Calculated properties

| Crystal | Case | Functional | Remark | Result |
|---|---|---|---|---|
| amorphous Ga-Zn-O with Ga:Zn = 5:1 | Ga atom (bonded to 4 O at 1.84 to 1.90 Å) (the higher in coupling of 2 such), defect-free quenched configuration #7 | r2SCAN with semicore states | such values missed their lab check; a learned potential made the glass; the sign means little, as η is near 1 | NQCC C_Q for Ga-71 19.8 MHz |
| amorphous oxide with a metal composition of In:Ga:Zn = 3:2:1 | Ga atom (bonded to 5 O at 1.86 to 2.20 Å), defect-free quenched configuration #8 | LAK on r2SCAN geometries | such values missed their lab check; a learned potential made the glass; the sign means little, as η is near 1 | NQCC C_Q for Ga-71 3.3 MHz |
| amorphous Ga-Zn-O with Ga:Zn = 1:2 | Ga atom (bonded to 4 O; 3.65 Å from the defect) at interstitial H (charge +1; as a hydroxyl; nearest metals Zn at 2.3 Å, Zn at 2.4 Å, Ga at 2.5 Å, Zn at 2.5 Å and Zn at 2.5 Å) | LAK on r2SCAN geometries | such values missed their lab check; a learned potential made the glass | NQCC C_Q for Ga-71 -20.3 MHz |
| amorphous oxide with a metal composition of In:Ga:Zn = 1:4:1 | Ga atom (bonded to 4 O; 2.78 Å from the defect) at an O vacancy holding two H (charge 0; as two H on metals; the missing O was bonded to 1 In, 1 Ga and 1 Zn; nearest metals Zn at 2.1 Å, Ga at 2.2 Å, In at 2.6 Å, Ga at 2.8 Å and Zn at 3.1 Å) | HSE06 on r2SCAN geometries | such values missed their lab check; a learned potential made the glass; the sign means little, as η is near 1 | NQCC C_Q for Ga-71 13.3 MHz |
| amorphous In-Ga oxide (In:Ga = 2:1) | Ga atom (bonded to 4 O and 1 H; to 5 O without the defect; 1.79 Å from the defect) at an O vacancy holding one H (charge +1; as H on metal; the missing O was bonded to 1 In and 2 Ga; nearest metals Ga at 1.8 Å, Ga at 2.0 Å, In at 2.6 Å, In at 3.3 Å and In at 3.3 Å) | HSE06 on r2SCAN geometries | such values missed their lab check; a learned potential made the glass | NQCC C_Q for Ga-71 27.3 MHz |
| amorphous Ga-Zn-O with Ga:Zn = 2:1 | Ga atom (bonded to 4 O; 3.48 Å from the defect) at an O vacancy holding one H (charge +1; as H on metal; the missing O was bonded to 2 Ga and 1 Zn; nearest metals Ga at 1.7 Å, Zn at 3.0 Å, Ga at 3.0 Å, Ga at 3.2 Å and Ga at 3.5 Å) | DFT (r2SCAN) | such values missed their lab check; a learned potential made the glass; includes a lasting rearrangement of the glass | NQCC C_Q for Ga-71 17.2 MHz; EFG asymmetry parameter η 0.48 |
| amorphous In-Ga oxide (In:Ga = 1:5) | Ga atom (bonded to 4 O at 1.86 to 1.90 Å), defect-free, quenched sample 7 | LAK on r2SCAN geometries | such values missed their lab check; a learned potential made the glass | NQCC C_Q for Ga-71 18.2 MHz |
| amorphous Ga-Zn-O with Ga:Zn = 1:1 | Ga atom (with a share of the trapped electrons; neighbours O at 1.90, 1.90 and 1.92 Å; nearest metal Zn at 2.34 Å; 1.37 Å from the defect) at an O vacancy (charge 0; the missing O was bonded to 2 Ga and 1 Zn; nearest metals Ga at 1.4 Å, Zn at 1.9 Å, Ga at 2.0 Å, Ga at 3.3 Å and Ga at 3.4 Å) | DFT (r2SCAN) | such values missed their lab check; a learned potential made the glass | NQCC C_Q for Ga-71 -16.8 MHz; EFG asymmetry parameter η 0.71 |
| amorphous In-Ga-O with In:Ga = 3:1 | Ga atom (bonded to 4 O; 3.45 Å from the defect) at an O vacancy (charge 0; the missing O was bonded to 2 In and 2 Ga; nearest metals Ga at 1.7 Å, In at 2.3 Å, Ga at 2.4 Å, In at 2.5 Å and Ga at 3.5 Å) | DFT (r2SCAN) | such values missed their lab check; a learned potential made the glass; the structure isn't a minimum in HSE06; it may ionize in a larger cell | NQCC C_Q for Ga-71 13.5 MHz; EFG asymmetry parameter η 0.43 |
| amorphous In-Ga-O with In:Ga = 1:1 | Ga atom (bonded to 4 O; to 5 O without the defect; 2.38 Å from the defect) at an O vacancy holding one H (charge +1; as H on metal; the missing O was bonded to 1 In and 2 Ga; nearest metals Ga at 1.9 Å, In at 2.2 Å, Ga at 2.4 Å, Ga at 2.9 Å and Ga at 3.5 Å) | DFT (r2SCAN) | such values missed their lab check; a learned potential made the glass | NQCC C_Q for Ga-71 -30.9 MHz; EFG asymmetry parameter η 0.17 |
| amorphous In-Ga-O with In:Ga = 1:2 | Ga atom (bonded to 5 O at 1.83 to 2.32 Å), defect-free quenched configuration #6 | LAK on r2SCAN geometries | such values missed their lab check; a learned potential made the glass | NQCC C_Q for Ga-71 26.7 MHz |
| amorphous InGaZnO4 of low density (5.24 g/cm³) | Ga atom (bonded to 4 O; 3.41 Å from the defect) at interstitial H (charge +1; as a hydroxyl; nearest metals Zn at 2.5 Å, In at 2.7 Å, Zn at 3.0 Å, Zn at 3.1 Å and Ga at 3.4 Å) | LAK on r2SCAN geometries | such values missed their lab check; a learned potential made the glass; includes a lasting rearrangement of the glass | NQCC C_Q for Ga-71 -13.1 MHz |
| amorphous In-Ga-Zn oxide (In:Ga:Zn = 2:3:1) | Ga atom (bonded to 5 O; 3.28 Å from the defect) at an O vacancy (charge 0; the missing O was bonded to 2 In and 1 Ga; nearest metals Ga at 1.5 Å, In at 2.4 Å, In at 2.5 Å, Zn at 2.9 Å and Ga at 2.9 Å) | HSE06 on r2SCAN geometries | such values missed their lab check; a learned potential made the glass | NQCC C_Q for Ga-71 21.8 MHz |
| Ga2O3 with an amorphous structure | Ga atom (bonded to 5 O; 3.26 Å from the defect) at interstitial H (charge +1; as a hydroxyl; nearest metals Ga at 2.5 Å, Ga at 2.5 Å, Ga at 2.6 Å, Ga at 2.8 Å and Ga at 2.8 Å) | LAK on r2SCAN geometries | such values missed their lab check; a learned potential made the glass | NQCC C_Q for Ga-71 18.1 MHz |
| amorphous oxide with a metal composition of In:Ga:Zn = 3:1:1 | Ga atom (bonded to 4 O; to 5 O without the defect; 2.44 Å from the defect) at an O vacancy (charge 0; the missing O was bonded to 1 In and 2 Ga; nearest metals In at 1.5 Å, Ga at 1.6 Å, Ga at 2.4 Å, Zn at 2.7 Å and In at 3.4 Å) | LAK on r2SCAN geometries | such values missed their lab check; a learned potential made the glass | NQCC C_Q for Ga-71 -10.3 MHz |
| amorphous oxide with a metal composition of In:Ga:Zn = 1:2:1 | Ga atom (bonded to 4 O; 3.74 Å from the defect) at an O vacancy holding two H (charge 0; as two H on metals; the missing O was bonded to 1 In, 1 Ga and 1 Zn; nearest metals Zn at 1.8 Å, Ga at 2.1 Å, In at 2.6 Å, Ga at 3.1 Å and Ga at 3.2 Å) | HSE06 on r2SCAN geometries | such values missed their lab check; a learned potential made the glass | NQCC C_Q for Ga-71 18.3 MHz |